Compound, Space group, System, Method, Remark, ΔE_f [eV]
Ti₂IrRh₉, P4/mmm, "neutral point defect Rh_Ir, 48-atom host supercell, chemical potentials taken from the elemental phases", DFT (PBEsol), -, 0.05
Ti₂Pd₂InSb, Fdd2, "neutral point defect Tiᵢ, 24-atom host supercell, chemical potentials taken from the elemental phases", PET-OMat-S (machine-learned potential), -, 0.42
PdNi₃In₆, P3m1, "neutral point defect v_In (site 4 of 6), 30-atom host supercell, chemical potentials taken from the elemental phases", r2SCAN+rVV10+SOC, doubtful, 1.66
NbSi2, P3112, "neutral Nb vacancy, 27-atom cell, Si-rich", DFT (PBEsol), -, 2.13
Sc₈C₃Se₄O, R3̄m, "neutral point defect Hᵢ, 32-atom host supercell, chemical potentials taken from the elemental phases", DFT (PBEsol), -, 0.17
TiNbCAs, P6₃mc, "neutral point defect Asᵢ, 32-atom host supercell, chemical potentials taken from the elemental phases", DFT (PBEsol), -, 5.72
Ba2Rh, P-3m1, "neutral Rh interstitial, 36-atom cell, Rh-rich", DFT-LDA, doubtful: it includes the strain energy of another functional's geometry, 0.73
ZrTaW₁₄, Cmmm, "neutral point defect v_W (site 2 of 6), 32-atom host supercell, chemical potentials taken from the elemental phases", BEEF-vdW, doubtful: it includes the strain energy of another functional's geometry, 4.05